Formula & Symmetry & Case & Method & DOS near E$_{F}$ (about ±0.2 eV) [states/eV per atom] \\
\hline
orthorhombic ordered Ta$_{0.2}$Nb$_{0.8}$N & Amm2, no. 38 & on the lattice of TaW4N5 & r²SCAN & 0.068 \\